Calculated properties

1. Ba2Ca2P2Se (space group I4/mmm, #139), electron carriers: r²SCAN + spin-orbit coupling (remark: The undoped crystal's own electrons and holes change the coefficient by 10 μV/K or more up to 10¹⁹ per cm³ at 900 K, and the second set's often at heavier doping and lower temperature too. Those values hang on the gap, and on giving electrons and holes the same relaxation time. r2SCAN usually makes a gap too narrow. HSE06 gives these bands a gap of 1.00 eV) Seebeck coefficient at 300 K (doping 1e+18 per cm³) -394 μV/K, Seebeck coefficient at 300 K (doping 1e+19 per cm³) -206 μV/K, Seebeck coefficient at 300 K (doping 1e+20 per cm³) -72 μV/K
2. RbWO(P2O7) (space group P21/c, #14): r²SCAN+U mean on site force constant (Rb) 35 N/m, mean on site force constant (W) 695 N/m, mean on site force constant (P) 1026 N/m, mean on site force constant (O) 368 N/m
3. SrNi3(CO3)4 (space group R32, #155), T/K = 600: r²SCAN+U lattice thermal conductivity 1.5 W/(m K), isotopically pure lattice thermal conductivity 1.5 W/(m K), lattice thermal conductivity in 100 nm grains 1.5 W/(m K), lattice thermal diffusivity 0.46 mm²/s, isochoric heat capacity 3.33 MJ/(m³ K), heat capacity weighted anharmonic linewidth percent of frequency 5.8
4. NiFeTa4O12 (space group Cmmm, #65), T/K = 300: r²SCAN+U cubic forces at classical thermal displacements percent of harmonic 14, four phonon percent of heat carrying phonons scattering 14, tunnelling percent of conductivity 10
5. Zr3AlC2 MAX phase: r²SCAN + spin-orbit coupling (remark: The undoped crystal's own electrons and holes change the coefficient by 10 μV/K or more up to 10²¹ per cm³ at 300 K, up to 10²¹ at 600 K and up to 10²¹ at 900 K, and the second set's often at heavier doping and lower temperature too. Those values hang on the overlap, and on giving electrons and holes the same relaxation time. r2SCAN can close a real gap. HSE06 gives these bands no gap) undoped Seebeck coefficient (a, 300 K) 8 μV/K, undoped Seebeck coefficient (a, 600 K) 14 μV/K, undoped Seebeck coefficient (a, 900 K) 17 μV/K
6. Ag2ZnGeS4 (space group Pmn21), holes: HSE06 + spin-orbit coupling Seebeck coefficient at 900 K (doping 1e+18 per cm³) 704 μV/K, Seebeck coefficient at 900 K (doping 1e+19 per cm³) 506 μV/K, Seebeck coefficient at 900 K (doping 1e+20 per cm³) 313 μV/K, Seebeck coefficient at 900 K (doping 1e+21 per cm³) 143 μV/K
7. ScCu2Si2 (space group I4/mmm, #139): r2SCAN highest phonon energy 64 meV
8. LuSn2 (space group Cmcm, #63): r2SCAN highest phonon frequency 167 cm-1, mean phonon frequency 101 cm-1, Debye temperature of the mean phonon frequency 193 K, widest phonon gap 0 cm-1, zero point energy 18.7 meV/atom, isochoric specific heat at 298 K 0.178 J/(g K)